First-principles data

crystal, case, functional, remark, minimum Ir–Ir bond length [Å], longest Ir–Ir bond [Å], length of the Ir-Si bond to the adsorbed species [Å]
bare Ir(111), "surface Ir atom (bonded to 9 Ir, and to Si of the adsorbate; 0.1 Å above the adsorbate-free surface's top heavy atom; one of 2 alike) beside the adsorbed product of the step SiMe3* → SiMe2* + Me* (earlier: SiMe3(NMe2) dissociates at its bond to NMe2), coverage 0.98 per nm²", r²SCAN+rVV10, the product may have lower forms, 2.70, 2.76, 2.37